Within OFR2, monoclinic Hf-Ti-Mo-Ga compound HfTi5Mo2Ga4 [No. 12] (biaxial ε∥ = +0.8%, (001) plane) is found to have a N(E) within ~0.4 eV of EF of 0.583 states/eV per atom.